DFT results

Q: What does DFT-r2SCAN give for NaCaYCdF8 (I-4m2)?
A: The calculated density is 4.38 g/cm^3, the energy relative to competing phases is 10 meV atom⁻¹ and the E_coh is 4.96 eV/atom.

Task: estimate the DFT-r2SCAN result for MgCuAl2 (Cmcm).
Answer: calculated density 3.62 g/cm^3, energy relative to competing phases -31 meV atom⁻¹ and DOS at E_F 0.27 per eV per atom

When BiNbO4 (phase not stated) is measured, the density is 7.297 g/cm³ (from XRD lattice parameters).
Task: estimate the r2SCAN+rVV10 result for BiNbO4 (C2/c).
Answer: calculated density 7.77 g/cm^3, energy relative to competing phases 10 meV atom⁻¹ and E_coh 5.80 eV/atom

Task: estimate the r2SCAN+rVV10 result for Li3AsI (P6_3/mmc).
Answer: calculated density 3.02 g/cm^3, energy relative to competing phases 252 meV atom⁻¹, E_coh 2.61 eV/atom and DOS at E_F 0.00 per eV per atom

Task: estimate the r2SCAN+rVV10 result for YSbTe4 (P4/nmm).
Answer: calculated density 6.69 g/cm^3, energy relative to competing phases 54 meV atom⁻¹, E_coh 3.57 eV/atom and DOS at E_F 0.27 per eV per atom

Task: estimate the DFT-r2SCAN result for half-Heusler TiRhSb (F-43m).
Answer: calculated density 7.96 g/cm^3, energy relative to competing phases -278 meV atom⁻¹ and E_coh 5.16 eV/atom

Task: estimate the r2SCAN+rVV10 result for InSiTe3 (P-31m).
Answer: calculated density 5.58 g/cm^3, energy relative to competing phases -53 meV atom⁻¹ and E_coh 3.29 eV/atom

Task: estimate the DFT-r2SCAN result for ScFeB4 (Cmmm).
Answer: calculated density 4.66 g/cm^3, E_coh 6.21 eV/atom and DOS at E_F 0.25 per eV per atom